the EI fragmentation RuO2(OH) + e⁻ → [OH]⁺ + RuO2 + 2e⁻ (gas phase) was studied in PBE0-D3(BJ)//ωB97X-D3(BJ) (remark: not checked against measurements), where its thermochemical threshold energy at 0 K equals 16.21 eV.
the fourth intermediate in the aqueous cleavage of the Zr-O bond of ZrF3-OZr(OH)3 (a cluster model of ZrO2) by H2O2 (keeping its O-O bond) (3 further explicit waters, etchant at 1 mol/L, a path on which the metal first binds the new group; at this point: with the bond whole and a new group other than water on the metal) was studied in ωB97M-V/SMD//B3LYP-D4, where its Zr-O Wiberg bond order (bond to the leaving group) equals 0.25, its intrinsic atomic orbital charge on the central Zr equals 1.88 e and its intrinsic atomic orbital charge on the leaving O equals -0.69 e.